DFT results

Task: estimate the r²SCAN+rVV10 result for a single Ir adatom at a B step (with a triangular microfacet), with Al in every second site of its edge, of Ir(111) (remark: this method missed its lab check on metal adatoms; the adatom is metastable, as it's lower once it enters or rearranges the surface; the added element's arrangement is assumed).
Answer: step-foot adsorption energy, E_ads = E(slab+atom) − E(slab) − E(atom) -6.474 eV

Q: What does DFT-PBEsol give for a single Rh adatom at an A step (with a square microfacet) of Rh(111) (remark: the same calculation in r2SCAN+rVV10 missed its lab check on metal adatoms)?
A: The step-foot adsorption energy, E_ads = E(slab+atom) − E(slab) − E(atom) is -6.285 eV.

Task: estimate the r²SCAN+rVV10 result for Cu/Cu(111), single adatom at an A-type step with alternating Cu and Si edge atoms (remark: this method missed its lab check on metal adatoms; the added element's arrangement is assumed).
Answer: step-foot adsorption energy, E_ads = E(slab+atom) − E(slab) − E(atom) -3.888 eV

Task: estimate the r²SCAN+rVV10 result for a single Cu adatom at a close-packed step on vicinal Al(100) (remark: this method missed its lab check on metal adatoms).
Answer: step-foot adsorption energy, E_ads = E(slab+atom) − E(slab) − E(atom) -4.056 eV

Task: estimate the r²SCAN+rVV10 result for a single Al adatom at a close-packed step on vicinal Mo(110) (remark: this method missed its lab check on metal adatoms; the slab's magnetism may be an artefact).
Answer: step-foot adsorption energy, E_ads = E(slab+atom) − E(slab) − E(atom) -5.025 eV